Crystal & Space group & System & Theory & Remark & Isotropic hyperfine coupling constant of ¹⁷⁷Hf [MHz] & b(¹⁷⁷Hf) in A∥ = a + 2b [MHz] \\
\hline
monoclinic HfO2 & P21/c & Sn_Hf, charge +1, spin 1/2, about C1 symmetry, nucleus: Hf with 7 O at 2.03 to 2.21 Å, 2.17 Å from the atom with the most spin & HSE06 hybrid DFT & the isotropic part lacks core polarization & -16.6 & -0.69 \\